Calculated properties

Ba₂OHI (#12), (100)-oriented surface, 18.2 Å film by r2SCAN+D3(BJ)-ATM -> electron affinity 1.2 eV